{"compound": "Na4ZnP6O18·6H2O", "space_group": "#2", "method": "r2SCAN shifted to the HSE06 gap", "static refractive index n(0)": 1.50, "clamped-ion dielectric permittivity ε(∞)": 2.24, "RI at 589 nm": 1.50, "Δn (long-wavelength limit)": 0.032, "Δn at 589 nm": 0.033, "νd": 83}